First-principles data

DFT-r2SCAN run on Cd2TeS (R3m) finished: magnetic moment = 0.00 μB per atom
DFT-r2SCAN run on pyrochlore bismuth stannate(411) finished: work function = 5.77 eV